With Boltzmann equation in PET-MAD, on a structure that the potential relaxed and DFT didn't, we obtain for Ca2ZnBr6 (space group Cm) (temperature: 300) an average κ_L at 300 K (MLIP, BTE) of 0.77 W m-1 K-1, a lattice thermal conductivity along the most conductive direction at 300 K from the Boltzmann transport equation with a machine-learned potential of 0.94 W m-1 K-1, a smallest eigenvalue of κ_lat (ML potential, phonon BTE, T = 300 K) of 0.64 W m-1 K-1, a κ_ph anisotropy ratio (max/min, 300 K, MLFF + BTE) of 1.47, a mean phonon thermal conductivity κ_ph at 300 K for isotopically pure material (Boltzmann transport, machine-learned force field) of 0.77 W m-1 K-1 and a MLIP-BTE average phonon linewidth normalized by frequency at 300 K of 3.9 %.
Calculations on BaZn7S8 (space group I-4m2) (temperature: 300) with Boltzmann equation in PET-MAD, on a structure that the potential relaxed and DFT didn't yield an average κ_L at 300 K (MLIP, BTE) of 6.42 W m-1 K-1, a mean phonon thermal conductivity κ_ph at 300 K for isotopically pure material (Boltzmann transport, machine-learned force field) of 6.67 W m-1 K-1, a MLIP-BTE average phonon linewidth normalized by frequency at 300 K of 1.9 %, a wave-like tunneling fraction of κ_L at 300 K from the Boltzmann transport equation with a machine learning potential of 4 %, a relative contribution of four-phonon processes to the scattering of heat-carrying modes at 300 K, from the Boltzmann transport equation with a machine-learned potential of 9 % and a mean free path above which phonons carry half of the heat at 300 K (Boltzmann transport, machine-learned potential) of 56.5 nm.
Calculations on ThZnN2 (space group P63/mmc) (temperature: 300) with Boltzmann equation in PET-MAD, on a structure that the potential relaxed and DFT didn't yield an average κ_L at 300 K (MLIP, BTE) of 13.59 W m-1 K-1, a lattice thermal conductivity along the most conductive direction at 300 K from the Boltzmann transport equation with a machine-learned potential of 13.98 W m-1 K-1, a smallest eigenvalue of κ_lat (ML potential, phonon BTE, T = 300 K) of 12.81 W m-1 K-1, a κ_ph anisotropy ratio (max/min, 300 K, MLFF + BTE) of 1.09, a mean phonon thermal conductivity κ_ph at 300 K for isotopically pure material (Boltzmann transport, machine-learned force field) of 13.77 W m-1 K-1 and a MLIP-BTE average phonon linewidth normalized by frequency at 300 K of 1.9 %.
Calculations on Be3CrO6 (space group P31m) (temperature: 300) with Boltzmann equation in PET-MAD, on a structure that the potential relaxed and DFT didn't yield an average κ_L at 300 K (MLIP, BTE) of 8.98 W m-1 K-1, a lattice thermal conductivity along the most conductive direction at 300 K from the Boltzmann transport equation with a machine-learned potential of 9.06 W m-1 K-1, a smallest eigenvalue of κ_lat (ML potential, phonon BTE, T = 300 K) of 8.94 W m-1 K-1, a κ_ph anisotropy ratio (max/min, 300 K, MLFF + BTE) of 1.01, a mean phonon thermal conductivity κ_ph at 300 K for isotopically pure material (Boltzmann transport, machine-learned force field) of 9.01 W m-1 K-1 and a MLIP-BTE average phonon linewidth normalized by frequency at 300 K of 2.9 %.
With Boltzmann equation in PET-MAD, on a structure that the potential relaxed and DFT didn't, we obtain for Cu2AgPSe3S (space group Pmn21) (temperature: 300) an average κ_L at 300 K (MLIP, BTE) of 0.55 W m-1 K-1, a lattice thermal conductivity along the most conductive direction at 300 K from the Boltzmann transport equation with a machine-learned potential of 0.63 W m-1 K-1, a smallest eigenvalue of κ_lat (ML potential, phonon BTE, T = 300 K) of 0.47 W m-1 K-1, a κ_ph anisotropy ratio (max/min, 300 K, MLFF + BTE) of 1.33, a mean phonon thermal conductivity κ_ph at 300 K for isotopically pure material (Boltzmann transport, machine-learned force field) of 0.55 W m-1 K-1 and a MLIP-BTE average phonon linewidth normalized by frequency at 300 K of 7.7 %.
Calculations on InK3P2 (space group Pccm) (temperature: 300) with Boltzmann equation in PET-MAD, on a structure that the potential relaxed and DFT didn't yield an average κ_L at 300 K (MLIP, BTE) of 0.99 W m-1 K-1, a lattice thermal conductivity along the most conductive direction at 300 K from the Boltzmann transport equation with a machine-learned potential of 1.12 W m-1 K-1, a smallest eigenvalue of κ_lat (ML potential, phonon BTE, T = 300 K) of 0.88 W m-1 K-1, a κ_ph anisotropy ratio (max/min, 300 K, MLFF + BTE) of 1.27, a mean phonon thermal conductivity κ_ph at 300 K for isotopically pure material (Boltzmann transport, machine-learned force field) of 0.99 W m-1 K-1 and a MLIP-BTE average phonon linewidth normalized by frequency at 300 K of 4.5 %.
Calculations on BaNiCo2O6 (space group P-31m) (temperature: 300) with Boltzmann equation in PET-MAD, on a structure that the potential relaxed and DFT didn't yield an average κ_L at 300 K (MLIP, BTE) of 20.46 W m-1 K-1, a lattice thermal conductivity along the most conductive direction at 300 K from the Boltzmann transport equation with a machine-learned potential of 28.83 W m-1 K-1, a smallest eigenvalue of κ_lat (ML potential, phonon BTE, T = 300 K) of 3.72 W m-1 K-1, a κ_ph anisotropy ratio (max/min, 300 K, MLFF + BTE) of 7.75, a mean phonon thermal conductivity κ_ph at 300 K for isotopically pure material (Boltzmann transport, machine-learned force field) of 21.07 W m-1 K-1 and a MLIP-BTE average phonon linewidth normalized by frequency at 300 K of 1.0 %.
With Boltzmann equation in PET-MAD, on a structure that the potential relaxed and DFT didn't, we obtain for K2Pd3S4 (space group Fddd) (temperature: 300) an average κ_L at 300 K (MLIP, BTE) of 1.05 W m-1 K-1, a lattice thermal conductivity along the most conductive direction at 300 K from the Boltzmann transport equation with a machine-learned potential of 1.46 W m-1 K-1, a smallest eigenvalue of κ_lat (ML potential, phonon BTE, T = 300 K) of 0.31 W m-1 K-1, a κ_ph anisotropy ratio (max/min, 300 K, MLFF + BTE) of 4.74, a mean phonon thermal conductivity κ_ph at 300 K for isotopically pure material (Boltzmann transport, machine-learned force field) of 1.06 W m-1 K-1 and a MLIP-BTE average phonon linewidth normalized by frequency at 300 K of 3.3 %.
With Boltzmann equation in PET-MAD, on a structure that the potential relaxed and DFT didn't, we obtain for RhCoCu2O4 (space group R-3m) (temperature: 300) an average κ_L at 300 K (MLIP, BTE) of 57.51 W m-1 K-1, a lattice thermal conductivity along the most conductive direction at 300 K from the Boltzmann transport equation with a machine-learned potential of 60.29 W m-1 K-1, a smallest eigenvalue of κ_lat (ML potential, phonon BTE, T = 300 K) of 51.96 W m-1 K-1, a κ_ph anisotropy ratio (max/min, 300 K, MLFF + BTE) of 1.16, a mean phonon thermal conductivity κ_ph at 300 K for isotopically pure material (Boltzmann transport, machine-learned force field) of 59.29 W m-1 K-1 and a MLIP-BTE average phonon linewidth normalized by frequency at 300 K of 1.2 %.
Calculations on ZnLaAsO (space group P4/nmm) (temperature: 300) with Boltzmann equation in PET-MAD (on a structure that the potential relaxed and DFT didn't) yield an average κ_L at 300 K (MLIP, BTE) of 6.20 W m-1 K-1, a lattice thermal conductivity along the most conductive direction at 300 K from the Boltzmann transport equation with a machine-learned potential of 8.10 W m-1 K-1, a smallest eigenvalue of κ_lat (ML potential, phonon BTE, T = 300 K) of 2.40 W m-1 K-1, a κ_ph anisotropy ratio (max/min, 300 K, MLFF + BTE) of 3.32, a mean phonon thermal conductivity κ_ph at 300 K for isotopically pure material (Boltzmann transport, machine-learned force field) of 6.20 W m-1 K-1 and a MLIP-BTE average phonon linewidth normalized by frequency at 300 K of 2.1 %.
Calculations on Rh2PtCaO6 (space group Cmcm) (temperature: 300) with Boltzmann equation in PET-MAD, on a structure that the potential relaxed and DFT didn't yield an average κ_L at 300 K (MLIP, BTE) of 24.49 W m-1 K-1, a lattice thermal conductivity along the most conductive direction at 300 K from the Boltzmann transport equation with a machine-learned potential of 37.21 W m-1 K-1, a smallest eigenvalue of κ_lat (ML potential, phonon BTE, T = 300 K) of 4.94 W m-1 K-1, a κ_ph anisotropy ratio (max/min, 300 K, MLFF + BTE) of 7.54, a mean phonon thermal conductivity κ_ph at 300 K for isotopically pure material (Boltzmann transport, machine-learned force field) of 24.71 W m-1 K-1 and a MLIP-BTE average phonon linewidth normalized by frequency at 300 K of 0.7 %.
Calculations on 1T-hafnium disulphide (space group P-3m1) (temperature: 300) with Boltzmann equation in PET-MAD (on a structure that the potential relaxed and DFT didn't) yield an average κ_L at 300 K (MLIP, BTE) of 11.20 W m-1 K-1, a lattice thermal conductivity along the most conductive direction at 300 K from the Boltzmann transport equation with a machine-learned potential of 16.40 W m-1 K-1, a smallest eigenvalue of κ_lat (ML potential, phonon BTE, T = 300 K) of 0.80 W m-1 K-1, a κ_ph anisotropy ratio (max/min, 300 K, MLFF + BTE) of 21.60, a mean phonon thermal conductivity κ_ph at 300 K for isotopically pure material (Boltzmann transport, machine-learned force field) of 11.30 W m-1 K-1 and a MLIP-BTE average phonon linewidth normalized by frequency at 300 K of 2.4 %.
With Boltzmann equation in PET-MAD (on a structure that the potential relaxed and DFT didn't), we obtain for InNaS2 (space group R-3m) (temperature: 300) an average κ_L at 300 K (MLIP, BTE) of 3.00 W m-1 K-1, a lattice thermal conductivity along the most conductive direction at 300 K from the Boltzmann transport equation with a machine-learned potential of 3.40 W m-1 K-1, a smallest eigenvalue of κ_lat (ML potential, phonon BTE, T = 300 K) of 2.00 W m-1 K-1, a κ_ph anisotropy ratio (max/min, 300 K, MLFF + BTE) of 1.69, a mean phonon thermal conductivity κ_ph at 300 K for isotopically pure material (Boltzmann transport, machine-learned force field) of 3.00 W m-1 K-1 and a MLIP-BTE average phonon linewidth normalized by frequency at 300 K of 3.7 %.
With Boltzmann equation in PET-MAD, on a structure that the potential relaxed and DFT didn't, we obtain for CuLi4NaN2 (space group Imm2) (temperature: 300) an average κ_L at 300 K (MLIP, BTE) of 2.81 W m-1 K-1, a lattice thermal conductivity along the most conductive direction at 300 K from the Boltzmann transport equation with a machine-learned potential of 3.29 W m-1 K-1, a smallest eigenvalue of κ_lat (ML potential, phonon BTE, T = 300 K) of 2.47 W m-1 K-1, a κ_ph anisotropy ratio (max/min, 300 K, MLFF + BTE) of 1.33, a mean phonon thermal conductivity κ_ph at 300 K for isotopically pure material (Boltzmann transport, machine-learned force field) of 2.83 W m-1 K-1 and a MLIP-BTE average phonon linewidth normalized by frequency at 300 K of 7.4 %.
Calculations on Be2Sr3P2F4 (space group I4/mmm) (temperature: 300) with Boltzmann equation in PET-OMAD (on a structure that the potential relaxed and DFT didn't) yield an average κ_L at 300 K (MLIP, BTE) of 6.10 W m-1 K-1, a lattice thermal conductivity along the most conductive direction at 300 K from the Boltzmann transport equation with a machine-learned potential of 8.00 W m-1 K-1, a smallest eigenvalue of κ_lat (ML potential, phonon BTE, T = 300 K) of 2.40 W m-1 K-1, a κ_ph anisotropy ratio (max/min, 300 K, MLFF + BTE) of 3.38, a mean phonon thermal conductivity κ_ph at 300 K for isotopically pure material (Boltzmann transport, machine-learned force field) of 6.20 W m-1 K-1 and a MLIP-BTE average phonon linewidth normalized by frequency at 300 K of 1.7 %.
Calculations on Mg3NaK2Sb3 (space group P-6) (temperature: 300) with Boltzmann equation in PET-MAD, on a structure that the potential relaxed and DFT didn't yield an average κ_L at 300 K (MLIP, BTE) of 1.41 W m-1 K-1, a lattice thermal conductivity along the most conductive direction at 300 K from the Boltzmann transport equation with a machine-learned potential of 2.32 W m-1 K-1, a smallest eigenvalue of κ_lat (ML potential, phonon BTE, T = 300 K) of 0.96 W m-1 K-1, a κ_ph anisotropy ratio (max/min, 300 K, MLFF + BTE) of 2.42, a mean phonon thermal conductivity κ_ph at 300 K for isotopically pure material (Boltzmann transport, machine-learned force field) of 1.42 W m-1 K-1 and a MLIP-BTE average phonon linewidth normalized by frequency at 300 K of 2.0 %.
With Boltzmann equation in PET-MAD, on a structure that the potential relaxed and DFT didn't, we obtain for Ga3ScO3N2 (space group P63/mmc) (temperature: 300, grain: 20) an average κ_L at 300 K (MLIP, BTE) of 24.27 W m-1 K-1, a lattice thermal conductivity along the most conductive direction at 300 K from the Boltzmann transport equation with a machine-learned potential of 28.33 W m-1 K-1, a smallest eigenvalue of κ_lat (ML potential, phonon BTE, T = 300 K) of 16.15 W m-1 K-1, a κ_ph anisotropy ratio (max/min, 300 K, MLFF + BTE) of 1.75, a mean phonon thermal conductivity κ_ph at 300 K for isotopically pure material (Boltzmann transport, machine-learned force field) of 24.91 W m-1 K-1 and a MLIP-BTE average phonon linewidth normalized by frequency at 300 K of 1.5 %.
With Boltzmann equation in PET-MAD, on a structure that the potential relaxed and DFT didn't, we obtain for TaAg2SbO6 (space group R-3) (temperature: 300) an average κ_L at 300 K (MLIP, BTE) of 7.76 W m-1 K-1, a lattice thermal conductivity along the most conductive direction at 300 K from the Boltzmann transport equation with a machine-learned potential of 8.08 W m-1 K-1, a smallest eigenvalue of κ_lat (ML potential, phonon BTE, T = 300 K) of 7.59 W m-1 K-1, a κ_ph anisotropy ratio (max/min, 300 K, MLFF + BTE) of 1.06, a mean phonon thermal conductivity κ_ph at 300 K for isotopically pure material (Boltzmann transport, machine-learned force field) of 7.78 W m-1 K-1 and a MLIP-BTE average phonon linewidth normalized by frequency at 300 K of 2.3 %.